Computed values

Crystal & Space group & System & Method & Result \\
\hline
FePt2Ni8 & C2/m & - & HISS & N(E) within ~0.4 eV of E$_{F}$ 0.277 states/eV per atom \\
hexagonal Ti$_{7}$BiGa$_{4}$N$_{4}$ & P$\bar{6}$m2 & pair in the middle configuration & DFT (r2SCAN) & N(E) within ~0.4 eV of E$_{F}$ 0.486 states/eV per atom; E$_{int}$ of the pair (< 0 for attraction) -0.386 eV \\